First-principles data

| Formula | Symmetry | Method | Formation energy from the elements [eV atom⁻¹] |
|---|---|---|---|
| CGa4Mn8N3 | P-3m1 | DFT-r2SCAN | -0.34 |